monoclinic diphosphorus trisulfide [C2/m] / PBE+D3(BJ) / mean distance from S to its 3 nearest neighbours: 2.349 Å
monoclinic NiCuAl [Cm] / MACE-MPA-0 (machine-learned potential) / volume: 12.3 Å³ per atom
RuIrNiSi6 [Imm2], (100) surface, 7.8 Å film / MACE-MPA-0 (machine-learned potential) / surface energy: 1.32 J/m²
orthorhombic CoPtNi(010) surface [Imm2], 5.4 Å thick / DFT (PBEsol) / density of states within about 0.2 eV of the Fermi level: 1.377 states/eV per atom / spin polarisation near the Fermi level: -65.17 % / largest spin moment on one atom: 1.991 μB
ordered PtGe0.5Si0.5, film with its surfaces parallel to the (100) planes, slab thickness of about 7 Å, indexed in the ordered cell, Ge atoms nearest the surface replaced with Ta / HSE03 / calculated band gap: 0.00 eV
orthorhombic distrontium cuprate(001) surface [Immm], 18.8 Å thick / DFT (PBE) (remark: doubtful: it includes the strain energy of another functional's geometry) / surface energy: 0.54 J/m²
cubic BaPb3 [Pm-3m] / LAK / density of states within about 0.4 eV of the Fermi level: 0.431 states/eV per atom
cubic niobium-tin, Sn_Nb (q = 0) defect, supercell of 32 atoms / DFT (r2SCAN) / density of states within about 0.4 eV of the Fermi level: 0.857 states/eV per atom
Ag3In, film with its surfaces parallel to the (111) planes, ≈10 Å thick, Ag → Li substitution at the outermost Ag sites / DFT (LDA) / work function: 3.73 eV
monoclinic KFeSe2 [C2/c], Co_Fe defect, on 1 of 8 sublattice sites / DFT (r2SCAN) / net spin moment of the cell: 1 μB / largest spin moment on one atom: 3.336 μB
orthorhombic MoVS4 [Pmmn] / DFT (LDA) (remark: doubtful) / density of states within about 0.4 eV of the Fermi level: 0.461 states/eV per atom
triclinic ordered Sb2Te1.5Se1.5 [P1], V_Se (q = 0) defect (site 3 of 3), supercell of 30 atoms / DFT (LDA) / mean outward shift of the defect site's first shell of neighbours: -0.064 Å / largest shift of a host atom: 0.373 Å